LAK on r2SCAN geometries run on non-crystalline Ga-Zn oxide of metal composition Ga:Zn = 1:1, O atom (bonded to 1 Ga and 3 Zn; to 4 Zn without the defect; 2.68 Å from the defect) at an O vacancy with one H 2.2 Å away (charge -1; as H on metal; the missing O was bonded to 1 Ga and 3 Zn; the metals nearest to the vacant site are Ga at 1.5 Å, Zn at 1.7 Å, Zn at 1.8 Å, Zn at 2.0 Å and Ga at 3.3 Å) (remark: such values missed their lab check; a learned potential made the glass; metals trap two of the electrons) finished: ¹⁷O C_Q = 1.65 MHz
r2SCAN run on a-In–Ga–Zn–O with cation ratio In:Ga:Zn = 1:2:1, O atom (neighbours Ga at 1.81 Å (which has 4 O), Zn at 1.83 Å (3 O), Zn at 1.96 Å (4 O); 2.87 Å from the defect) at an O vacancy (charge +2; the missing O was bonded to 1 In, 1 Ga and 1 Zn; nearest metals Zn at 2.4 Å, Ga at 2.8 Å, In at 2.9 Å, Ga at 3.1 Å and Ga at 3.2 Å) (remark: such values missed their lab check; a learned potential made the glass) finished: ¹⁷O C_Q = 5.61 MHz, asymmetry parameter of the nuclear quadrupole interaction = 0.28
HSE06 on r2SCAN geometries run on a-In–Ga–Zn–O with cation ratio In:Ga:Zn = 4:1:1, O atom (bonded to 3 In and 1 Zn at 2.07 to 2.48 Å), defect-free, melt-quenched sample 6 (remark: such values missed their lab check; a learned potential made the glass) finished: ¹⁷O C_Q = -3.62 MHz
HSE06 on r2SCAN geometries run on a-In–Ga–Zn–O with cation ratio In:Ga:Zn = 3:2:1, O atom (bonded to 3 In and 1 Ga; 3.54 Å from the defect) at an O vacancy holding one H (charge +1; as H on metal; the missing O was bonded to 3 In and 1 Ga; nearest metals In at 2.1 Å, In at 2.3 Å, In at 2.3 Å, Ga at 2.4 Å and Ga at 3.7 Å) (remark: such values missed their lab check; a learned potential made the glass) finished: ¹⁷O C_Q = 4.83 MHz
LAK on r2SCAN geometries run on non-crystalline In-Zn oxide of metal composition In:Zn = 2:1, O atom (neighbours Zn at 1.97 Å (which has 3 O), In at 2.15 Å (6 O), In at 2.15 Å (6 O), In at 2.31 Å (6 O); 2.7 Å from the defect) at interstitial H (charge -1; as H on metal; nearest metals Zn at 1.7 Å, In at 2.1 Å, In at 2.2 Å, In at 3.0 Å and In at 3.0 Å) (remark: such values missed their lab check; a learned potential made the glass; usually not the lowest form at this charge) finished: ¹⁷O C_Q = 2.74 MHz, asymmetry parameter of the nuclear quadrupole interaction = 0.38
r2SCAN run on amorphous In-Ga-Zn oxide (In:Ga:Zn = 2:1:3), O atom (bonded to 2 In, 1 Ga and 1 Zn; 3.87 Å from the defect) at an O vacancy holding one H (charge -1; as H on metal; the missing O was bonded to 1 In, 1 Ga and 1 Zn; nearest metals Zn at 1.7 Å, Ga at 1.7 Å, In at 2.3 Å, In at 2.8 Å and Zn at 3.2 Å) (remark: such values missed their lab check; a learned potential made the glass; it may ionize in a larger cell; metals trap two of the electrons, and in HSE06 such forms are almost never as stable as charge +1; the sign means little, as η is near 1) finished: ¹⁷O C_Q = -3.88 MHz, asymmetry parameter of the nuclear quadrupole interaction = 0.94
r2SCAN run on non-crystalline Ga-Zn oxide of metal composition Ga:Zn = 5:1, O atom (bonded to 2 Ga and 1 Zn; to 2 Ga and 2 Zn without the defect; 1.98 Å from the defect) at an O vacancy holding one H (charge +1; as H on metal; the missing O was bonded to 3 Ga; nearest metals Ga at 1.9 Å, Ga at 2.0 Å, Ga at 2.1 Å, Ga at 3.0 Å and Ga at 3.5 Å) (remark: such values missed their lab check; a learned potential made the glass) finished: ¹⁷O C_Q = 5.71 MHz, asymmetry parameter of the nuclear quadrupole interaction = 0.32
r2SCAN run on amorphous In-Zn oxide (In:Zn = 1:1), O atom (bonded to 4 In; 2.93 Å from the defect) at interstitial H (charge -1; as H on metal; nearest metals In at 1.8 Å, In at 2.7 Å, Zn at 2.9 Å, In at 2.9 Å and Zn at 3.5 Å) (remark: such values missed their lab check; a learned potential made the glass; the structure isn't a minimum in HSE06; usually not the lowest form at this charge) finished: ¹⁷O C_Q = 1.77 MHz, asymmetry parameter of the nuclear quadrupole interaction = 0.38
HSE06 on r2SCAN geometries run on a-In–Ga–Zn–O with cation ratio In:Ga:Zn = 2:1:1, O atom (bonded to 1 In, 1 Ga and 2 Zn; 3.04 Å from the defect) at an O vacancy (charge 0; the missing O was bonded to 3 In and 1 Zn; nearest metals In at 1.8 Å, Zn at 2.1 Å, In at 2.3 Å, In at 2.3 Å and Ga at 3.3 Å) (remark: such values missed their lab check; a learned potential made the glass) finished: ¹⁷O C_Q = 4.56 MHz
HSE06 on r2SCAN geometries run on non-crystalline In-Ga oxide of metal composition In:Ga = 1:1, O atom (bonded to 3 In and 1 Ga at 2.02 to 2.33 Å), defect-free, melt-quenched sample 6 (remark: such values missed their lab check; a learned potential made the glass) finished: ¹⁷O C_Q = 2.18 MHz
r2SCAN run on non-crystalline In-Ga oxide of metal composition In:Ga = 3:1, O atom (bonded to 2 In and 1 Ga; to 3 In and 1 Ga without the defect; 3.50 Å from the defect) at interstitial H (charge +1; as a hydroxyl; nearest metals Ga at 2.5 Å, In at 2.5 Å, Ga at 2.7 Å, In at 2.7 Å and Ga at 3.0 Å) (remark: such values missed their lab check; a learned potential made the glass; includes a lasting rearrangement of the glass) finished: ¹⁷O C_Q = 4.73 MHz, asymmetry parameter of the nuclear quadrupole interaction = 0.65
LAK on r2SCAN geometries run on a-In–Ga–Zn–O with cation ratio In:Ga:Zn = 1:4:1, O atom (bonded to 1 In, 1 Ga and 2 Zn; 3.74 Å from the defect) at interstitial H (charge +1; as a hydroxyl; nearest metals Ga at 2.3 Å, Ga at 2.6 Å, In at 2.7 Å, Zn at 3.0 Å and Ga at 3.2 Å) (remark: such values missed their lab check; a learned potential made the glass) finished: ¹⁷O C_Q = -2.00 MHz